Simulation summary

tungsten carbide (P-6m2, No. 187), free-standing [2-1-10] nanowire (d = 1.21 nm), 32 atoms per repeat, as W16C16, 300 K, current along the wire by PBEsol + non-self-consistent spin-orbit coupling on rescaled r2SCAN geometries (remark: not checked against measurements; functionals differ widely on its moments; its moments gain little, and may vanish with more k-points; run without spin, though it may be magnetic) → ballistic conductance at E − EF = -0.2 eV 6.24 G₀, ballistic conductance at E − EF = -0.1 eV 6.32 G₀, ballistic conductance at E − EF = +0.1 eV 7.66 G₀, ballistic conductance at E − EF = +0.2 eV 7.54 G₀
aluminum (Fm-3m, No. 225), free-standing [110] nanowire (d = 1.98 nm), 55 atoms per repeat, 300 K, current along the wire by r2SCAN (remark: not checked against measurements) → ballistic conductance at E − EF = -0.2 eV 34.8 G₀, ballistic conductance at E − EF = -0.1 eV 34.7 G₀, ballistic conductance at E − EF = +0.1 eV 35.9 G₀, ballistic conductance at E − EF = +0.2 eV 38.7 G₀
silver (Fm-3m, No. 225), free-standing [110] nanowire (d = 1.51 nm), 30 atoms per repeat, 300 K, current along the wire by r2SCAN (remark: not checked against measurements) → ballistic conductance at E − EF = -0.2 eV 21.5 G₀, ballistic conductance at E − EF = -0.1 eV 22.8 G₀, ballistic conductance at E − EF = +0.1 eV 22.0 G₀, ballistic conductance at E − EF = +0.2 eV 21.3 G₀
cobalt monosilicide (P2_13, No. 198), free-standing [100] nanowire (d = 1.08 nm), 38 atoms per repeat, as Co19Si19, 300 K, current along the wire by r2SCAN (remark: not checked against measurements; magnetic here, unlike the bulk, perhaps spuriously; functionals differ widely on its moments) → conductance in the ballistic limit 1.29 G₀, G_ballistic/A 0.109 ×10¹⁵ S/m², ballistic conductance per unit area relative to bulk 1.66, conductivity ratio σ/σ_bulk assuming equal, constant relaxation times 1.22, percentage of ballistic conductance carried by majority-spin electrons 17 %
tungsten disilicide (I4/mmm, No. 139), free-standing [110] nanowire (d = 0.58 nm), 9 atoms per repeat, as W3Si6, 300 K, current along the wire by r2SCAN (remark: not checked against measurements; partly reconstructed from the ideal cut; magnetic here, unlike the bulk, perhaps spuriously) → ballistic conductance at E − EF = -0.2 eV 2.53 G₀, ballistic conductance at E − EF = -0.1 eV 2.94 G₀, ballistic conductance at E − EF = +0.1 eV 3.80 G₀, ballistic conductance at E − EF = +0.2 eV 3.06 G₀
titanium disilicide (Fddd, No. 70), free-standing [100] nanowire (d = 0.95 nm), with a the shortest axis and c the longest, 24 atoms per repeat, as Ti8Si16, 300 K, current along the wire by RPBE on rescaled r2SCAN geometries (remark: not checked against measurements; partly reconstructed from the ideal cut; functionals differ widely on its moments; its moments gain little, and may vanish with more k-points) → conductance in the ballistic limit 2.75 G₀, G_ballistic/A 0.297 ×10¹⁵ S/m², ballistic conductance per unit area relative to bulk 0.449, conductivity ratio σ/σ_bulk assuming equal, constant relaxation times 0.132, percentage of ballistic conductance carried by majority-spin electrons 53 %
Os (P63/mmc), free-standing 0.55 nm diameter [10-10] nanowire, 8 atoms per repeat, 300 K, current along the wire by PBEsol + non-self-consistent spin-orbit coupling on rescaled r2SCAN geometries (remark: not checked against measurements; functionals differ widely on its moments; its moments gain little, and may vanish with more k-points) → ballistic conductance at E − EF = -0.2 eV 2.31 G₀, ballistic conductance at E − EF = -0.1 eV 3.13 G₀, ballistic conductance at E − EF = +0.1 eV 4.81 G₀, ballistic conductance at E − EF = +0.2 eV 4.14 G₀
Pt (Fm-3m), free-standing 0.44 nm diameter [111] nanowire, 7 atoms per repeat, 300 K, current along the wire by r2SCAN on rescaled PBEsol geometries (remark: not checked against measurements; very sensitive to the Fermi level) → ballistic conductance at E − EF = -0.2 eV 2.93 G₀, ballistic conductance at E − EF = -0.1 eV 2.82 G₀, ballistic conductance at E − EF = +0.1 eV 1.70 G₀, ballistic conductance at E − EF = +0.2 eV 1.57 G₀
Ta (Im-3m), free-standing 0.79 nm diameter [100] nanowire, 9 atoms per repeat, 300 K, current along the wire by r2SCAN (remark: not checked against measurements; magnetic here, unlike the bulk, perhaps spuriously; functionals differ widely on its moments; its moments gain little, and may vanish with more k-points) → ballistic conductance at E − EF = -0.2 eV 8.33 G₀, ballistic conductance at E − EF = -0.1 eV 9.56 G₀, ballistic conductance at E − EF = +0.1 eV 9.83 G₀, ballistic conductance at E − EF = +0.2 eV 10.1 G₀
niobium arsenide (I4_1md, No. 109), free-standing [110] nanowire (d = 0.61 nm), 8 atoms per repeat, as Nb4As4, 300 K, current along the wire by PBEsol on rescaled r2SCAN geometries (remark: not checked against measurements; partly reconstructed from the ideal cut) → conductance in the ballistic limit 3.00 G₀, G_ballistic/A 0.818 ×10¹⁵ S/m², ballistic conductance per unit area relative to bulk 13.3, conductivity ratio σ/σ_bulk assuming equal, constant relaxation times 24.7
RhAl (Pm-3m), free-standing 1.2 nm diameter [110] nanowire, 36 atoms per repeat, as Al18Rh18, 300 K, current along the wire by r2SCAN (remark: not checked against measurements; a slightly lower magnetic state may exist) → ballistic conductance at E − EF = -0.2 eV 7.00 G₀, ballistic conductance at E − EF = -0.1 eV 9.75 G₀, ballistic conductance at E − EF = +0.1 eV 9.33 G₀, ballistic conductance at E − EF = +0.2 eV 6.66 G₀
ZrN (Fm-3m), free-standing 0.63 nm diameter [100] nanowire, 12 atoms per repeat, as Zr6N6, 300 K, current along the wire by r2SCAN (remark: not checked against measurements) → conductance in the ballistic limit 4.00 G₀, G_ballistic/A 0.983 ×10¹⁵ S/m², ballistic conductance per unit area relative to bulk 0.937, conductivity ratio σ/σ_bulk assuming equal, constant relaxation times 0.735
tantalum nitride (P-6m2, No. 187), free-standing [2-1-10] nanowire (d = 0.61 nm), 8 atoms per repeat, as Ta4N4, 300 K, current along the wire by PBEsol on rescaled r2SCAN geometries (remark: not checked against measurements) → conductance in the ballistic limit 3.12 G₀, G_ballistic/A 0.831 ×10¹⁵ S/m², ballistic conductance per unit area relative to bulk 17.9, conductivity ratio σ/σ_bulk assuming equal, constant relaxation times 17.9, ballistic conductance fraction max(G↑, G↓)/(G↑ + G↓) 50 %
Mo3Al (Pm-3n), free-standing 0.6 nm diameter [111] nanowire, 16 atoms per repeat, as Al4Mo12, 300 K, current along the wire by PBEsol on rescaled r2SCAN geometries (remark: not checked against measurements; functionals differ widely on its moments; its moments gain little, and may vanish with more k-points) → conductance in the ballistic limit 0.869 G₀, G_ballistic/A 0.241 ×10¹⁵ S/m², ballistic conductance per unit area relative to bulk 0.485, conductivity ratio σ/σ_bulk assuming equal, constant relaxation times 0.123, percentage of ballistic conductance carried by majority-spin electrons 54 %
CoSi2 (Fm-3m), free-standing 0.87 nm diameter [110] nanowire, 18 atoms per repeat, as Co6Si12, 300 K, current along the wire by RPBE on rescaled r2SCAN geometries (remark: not checked against measurements) → ballistic conductance at E − EF = -0.2 eV 7.89 G₀, ballistic conductance at E − EF = -0.1 eV 6.54 G₀, ballistic conductance at E − EF = +0.1 eV 5.02 G₀, ballistic conductance at E − EF = +0.2 eV 5.19 G₀
Al3Sc (Pm-3m), free-standing 0.93 nm diameter [111] nanowire, 28 atoms per repeat, as Al21Sc7, 300 K, current along the wire by RPBE on rescaled r2SCAN geometries (remark: not checked against measurements; the k-mesh may miscount a channel; run without spin, though it may be magnetic) → conductance in the ballistic limit 2.43 G₀, G_ballistic/A 0.272 ×10¹⁵ S/m², ballistic conductance per unit area relative to bulk 0.508, conductivity ratio σ/σ_bulk assuming equal, constant relaxation times 0.156
cobalt (P6_3/mmc, No. 194), free-standing [0001] nanowire (d = 1.05 nm), 33 atoms per repeat, 300 K, current along the wire by RPBE on rescaled PBEsol geometries (remark: not checked against measurements; a lower magnetic state may have been missed; the k-mesh may miscount a channel) → ballistic conductance at E − EF = -0.2 eV 8.68 G₀, ballistic conductance at E − EF = -0.1 eV 9.34 G₀, ballistic conductance at E − EF = +0.1 eV 10.3 G₀, ballistic conductance at E − EF = +0.2 eV 10.3 G₀
rhodium metal (Fm-3m, No. 225), free-standing [111] nanowire (d = 1.06 nm), 42 atoms per repeat, 300 K, current along the wire by PBEsol on rescaled r2SCAN geometries (remark: not checked against measurements; functionals differ widely on its moments; the k-mesh may miscount a channel) → conductance in the ballistic limit 6.02 G₀, G_ballistic/A 0.539 ×10¹⁵ S/m², ballistic conductance per unit area relative to bulk 0.243, conductivity ratio σ/σ_bulk assuming equal, constant relaxation times 0.0441, percentage of ballistic conductance carried by majority-spin electrons 48 %
titanium trialuminide (I4/mmm, No. 139), free-standing [100] nanowire (d = 0.46 nm), D022 structure, 4 atoms per repeat, as Al3Ti, 300 K, current along the wire by r2SCAN (remark: not checked against measurements; magnetic here, unlike the bulk, perhaps spuriously; functionals differ widely on its moments; another spin state competes) → ballistic conductance at E − EF = -0.2 eV 1.15 G₀, ballistic conductance at E − EF = -0.1 eV 0.223 G₀, ballistic conductance at E − EF = +0.1 eV 0.292 G₀, ballistic conductance at E − EF = +0.2 eV 0.952 G₀
RhSi (P213), free-standing 0.59 nm diameter [100] nanowire, 10 atoms per repeat, as Rh5Si5, 300 K, current along the wire by RPBE on rescaled r2SCAN geometries (remark: not checked against measurements; partly reconstructed from the ideal cut) → ballistic conductance at E − EF = -0.2 eV 1.47 G₀, ballistic conductance at E − EF = -0.1 eV 1.02 G₀, ballistic conductance at E − EF = +0.1 eV 1.00 G₀, ballistic conductance at E − EF = +0.2 eV 1.01 G₀
Mo (Im-3m), free-standing 0.79 nm diameter [110] nanowire, 14 atoms per repeat, 300 K, current along the wire by r2SCAN (remark: not checked against measurements; magnetic here, unlike the bulk, perhaps spuriously) → conductance in the ballistic limit 5.84 G₀, G_ballistic/A 0.919 ×10¹⁵ S/m², ballistic conductance per unit area relative to bulk 0.798, conductivity ratio σ/σ_bulk assuming equal, constant relaxation times 0.390, percentage of ballistic conductance carried by majority-spin electrons 33 %
molybdenum disilicide (I4/mmm, No. 139), free-standing [110] nanowire (d = 0.82 nm), 18 atoms per repeat, as Mo6Si12, 300 K, current along the wire by PBEsol on rescaled r2SCAN geometries (remark: not checked against measurements; functionals differ widely on its moments; its moments gain little, and may vanish with more k-points) → ballistic conductance at E − EF = -0.2 eV 3.04 G₀, ballistic conductance at E − EF = -0.1 eV 5.10 G₀, ballistic conductance at E − EF = +0.1 eV 4.54 G₀, ballistic conductance at E − EF = +0.2 eV 3.19 G₀
IrAl (Pm-3m), free-standing 0.49 nm diameter [110] nanowire, 6 atoms per repeat, as Al3Ir3, 300 K, current along the wire by r2SCAN (remark: not checked against measurements; magnetic here, unlike the bulk, perhaps spuriously; functionals differ widely on its moments; its moments gain little, and may vanish with more k-points; very sensitive to the Fermi level) → conductance in the ballistic limit 1.13 G₀, G_ballistic/A 0.459 ×10¹⁵ S/m², ballistic conductance per unit area relative to bulk 1.50, conductivity ratio σ/σ_bulk assuming equal, constant relaxation times 0.755, percentage of ballistic conductance carried by majority-spin electrons 75 %
copper (Fm-3m, No. 225), free-standing [100] nanowire (d = 0.45 nm), 5 atoms per repeat, 300 K, current along the wire by RPBE on rescaled r2SCAN geometries (remark: not checked against measurements; very sensitive to the Fermi level) → ballistic conductance at E − EF = -0.2 eV 1.03 G₀, ballistic conductance at E − EF = -0.1 eV 1.02 G₀, ballistic conductance at E − EF = +0.1 eV 2.91 G₀, ballistic conductance at E − EF = +0.2 eV 3.03 G₀
Au (Fm-3m), free-standing 1.33 nm diameter [110] nanowire, 23 atoms per repeat, 300 K, current along the wire by PBEsol on rescaled r2SCAN geometries (remark: not checked against measurements) → ballistic conductance at E − EF = -0.2 eV 16.9 G₀, ballistic conductance at E − EF = -0.1 eV 16.8 G₀, ballistic conductance at E − EF = +0.1 eV 14.6 G₀, ballistic conductance at E − EF = +0.2 eV 14.9 G₀
molybdenum phosphide (P-6m2, No. 187), free-standing [2-1-10] nanowire (d = 0.95 nm), 16 atoms per repeat, as Mo8P8, 300 K, current along the wire by PBEsol on rescaled r2SCAN geometries (remark: not checked against measurements) → conductance in the ballistic limit 4.89 G₀, G_ballistic/A 0.539 ×10¹⁵ S/m², ballistic conductance per unit area relative to bulk 0.858, conductivity ratio σ/σ_bulk assuming equal, constant relaxation times 0.389, percentage of ballistic conductance carried by majority-spin electrons 50 %
TaAs (I41md), free-standing 0.8 nm diameter [110] nanowire, 14 atoms per repeat, as Ta7As7, 300 K, current along the wire by RPBE on rescaled r2SCAN geometries (remark: not checked against measurements; partly reconstructed from the ideal cut; very sensitive to the Fermi level) → ballistic conductance at E − EF = -0.2 eV 1.59 G₀, ballistic conductance at E − EF = -0.1 eV 1.32 G₀, ballistic conductance at E − EF = +0.1 eV 2.42 G₀, ballistic conductance at E − EF = +0.2 eV 2.62 G₀
tungsten (Im-3m, No. 229), free-standing [111] nanowire (d = 0.86 nm), 10 atoms per repeat, 300 K, current along the wire by r2SCAN (remark: not checked against measurements) → conductance in the ballistic limit 10.6 G₀, G_ballistic/A 1.41 ×10¹⁵ S/m², ballistic conductance per unit area relative to bulk 1.69, conductivity ratio σ/σ_bulk assuming equal, constant relaxation times 0.897
Ir (Fm-3m), free-standing 0.81 nm diameter [111] nanowire, 24 atoms per repeat, 300 K, current along the wire by PBEsol on rescaled r2SCAN geometries (remark: not checked against measurements; functionals differ widely on its moments; the k-mesh may miscount a channel) → ballistic conductance at E − EF = -0.2 eV 5.26 G₀, ballistic conductance at E − EF = -0.1 eV 4.61 G₀, ballistic conductance at E − EF = +0.1 eV 3.68 G₀, ballistic conductance at E − EF = +0.2 eV 3.46 G₀
titanium aluminide (P4/mmm, No. 123), free-standing [100] nanowire (d = 0.45 nm), indices of the four-atom cell, 4 atoms per repeat, as Al2Ti2, 300 K, current along the wire by PBEsol on rescaled r2SCAN geometries (remark: not checked against measurements) → ballistic conductance at E − EF = -0.2 eV 1.55 G₀, ballistic conductance at E − EF = -0.1 eV 1.95 G₀, ballistic conductance at E − EF = +0.1 eV 1.96 G₀, ballistic conductance at E − EF = +0.2 eV 1.43 G₀
ruthenium aluminide (Pm-3m, No. 221), free-standing [110] nanowire (d = 0.49 nm), 6 atoms per repeat, as Al3Ru3, 300 K, current along the wire by RPBE on rescaled r2SCAN geometries (remark: not checked against measurements; partly reconstructed from the ideal cut; functionals differ widely on its moments; its moments gain little, and may vanish with more k-points; another spin state competes) → ballistic conductance at E − EF = -0.2 eV 1.96 G₀, ballistic conductance at E − EF = -0.1 eV 1.12 G₀, ballistic conductance at E − EF = +0.1 eV 0.806 G₀, ballistic conductance at E − EF = +0.2 eV 1.46 G₀
nickel disilicide (Fm-3m, No. 225), free-standing [110] nanowire (d = 1.66 nm), 63 atoms per repeat, as Ni21Si42, 300 K, current along the wire by r2SCAN (remark: not checked against measurements) → conductance in the ballistic limit 14.9 G₀, G_ballistic/A 0.538 ×10¹⁵ S/m², ballistic conductance per unit area relative to bulk 0.976, conductivity ratio σ/σ_bulk assuming equal, constant relaxation times 0.848